First-principles data

DFT (r2SCAN) predicts that HfPtZn (space group P21/m) has a lattice constant a of 4.325 Å, a lattice constant b of 5.230 Å, a lattice constant c of 5.008 Å, a density of 14.26 g/cm³, a mean distance to the nearest neighbour of 2.691 Å and a mean distance from Zn to its 12 nearest neighbours of 2.878 Å.